Computed values

InGaZnO₄ quenched into the amorphous state at 3 K ps⁻¹, O atom (bonded to 1 In and 2 Ga; 3.12 Å from the defect) at an O vacancy (charge 0; the missing O was bonded to 1 In and 2 Ga; nearest metals Ga at 1.7 Å, In at 1.9 Å, Ga at 2.4 Å, In at 3.3 Å and Ga at 3.4 Å)
functional: LAK on r2SCAN geometries
remark: such values missed their lab check; a learned potential made the glass
¹⁷O quadrupolar coupling constant C_Q: 5.26 MHz